DFT results

We ran r2SCAN on r2SCAN+rVV10 geometries on a surface Rh atom (bonded to 9 Rh, and to N of the adsorbate; 0.1 Å above the adsorbate-free surface's top heavy atom; one of 2 alike) beside intact adsorbed SiH(NMe2)3 on pristine rhodium (111) substrate (adsorption density 1.01 nm⁻²) (remark: partly dissociated, with a bond stretched by over 18%; at best metastable, as a reacted form is lower) and found that its initial-state Bader charge of Rh (no core hole) is 0.15 e and its net Bader charge of the core-ionized rhodium atom, core-hole charge included is 0.02 e.